DFT results

Q: What does r2SCAN+rVV10 give for ThIrSi3 [I4mm]?
A: The theoretical density is 9.61 g/cm3, the decomposition energy (negative if stable) is -23 meV/atom, the cohesive energy per atom is 6.56 eV atom⁻¹ and the Fermi-level density of states is 0.36 per eV per atom.

Task: estimate the r2SCAN meta-GGA result for Si: the Si(001) surface with 1 As, 2 P and 2 H added, structure b3f18b.
Answer: energy referenced to the starting point -2.90 eV

Q: What does r2SCAN meta-GGA give for Na6AuSc5O12 [C2/m]?
A: The theoretical density is 4.37 g/cm3 and the decomposition energy (negative if stable) is 47 meV/atom.

Task: estimate the r2SCAN+rVV10 result for CsBeBN2 [Fmmm].
Answer: theoretical density 4.08 g/cm3, decomposition energy (negative if stable) -7 meV/atom and cohesive energy per atom 5.15 eV atom⁻¹

Task: estimate the a fit to the RPA's screening (on r2SCAN's bands) result for ordered NaI0.2Cl0.8 [I4/m].
Answer: inverse screening radius 1.21 Å⁻¹

Task: estimate the r2SCAN+rVV10 result for molybdic anhydride (MoO3) [Ama2].
Answer: total magnetic moment per atom 0.00 μB per atom

Task: estimate the HSE06 hybrid DFT result for lithium aluminum disulfide (LiAlS2) [F-43m].
Answer: calculated band-gap energy 1.21 eV

Task: estimate the r2SCAN+rVV10 result for Li3LaI6 [C2/m].
Answer: total magnetic moment per atom 0.00 μB per atom

Task: estimate the DFT (PBE) result for a (10-10)-oriented surface of dhcp lanthanum metal [P63/mmc].
Answer: γ_surf 0.74 J/m^2

Q: What does VASP (PBE+U) give for the 30 nm Al4Ga14In18N36 film with Li–O defect complexes?
A: The energy of the defect level above the VB edge is 0.7538 eV, the classical barrier for electron capture is 0.0959 eV and the base-10 logarithm of the SRH lifetime τ_SRH is -8.61 s.

Q: What does r2SCAN meta-GGA give for a (0001)-oriented surface of Hf7N8 [R-3m]?
A: The γ_surf is 0.31 J/m^2.

Q: What does r2SCAN+rVV10 give for BaAg2GeS4 [I-42m]?
A: The theoretical density is 4.95 g/cm3, the decomposition energy (negative if stable) is -31 meV/atom and the cohesive energy per atom is 4.05 eV atom⁻¹.
In the lab, BaAg2GeS4 (I-42m) shows a density of 4.898 g/cm³ (tetragonal, calculated from X-ray cell).